Computed values

ordered In0.75Al0.25P (Cm); GGA-PBE; min. internuclear distance: 2.382 Å